When the reaction Cu(dmap)* → Cu(CH3N(CH2)CH2CH(CH3)O)* + H* on Al/Cu-terminated θ-CuAl2(101) (dmap: 1-dimethylamino-2-propoxide) is calculated with optB88-vdW//rev-vdW-DF2 (remark: this method puts whole depositions too far uphill; the surface itself rearranges), the ΔE_rxn (species adsorbed separately) is 0.24 eV. When the thermal AB cycle for Ir ALD on Ir(211) (A: (MeCp)Ir(chd), B: HCOOH) (doses: 10 Pa for 2 s then 100 Pa for 10 s, with 5 s purges, chd: 1,3-cyclohexadiene) is calculated with a mean-field microkinetic model on optB88-vdW//rev-vdW-DF2 (worse than guessing on published processes) (remark: this model missed its lab check; every site acts as a step edge in the model; the precursor already loosens a ligand as it lands; the model has no sink for the precursor's carbon, so any that stays limits growth; unlimited, CVD-like growth from an endless supply of gas, with solid C favoured), the net Ir loading per cycle at T = 200 °C is 1.5 atoms/nm².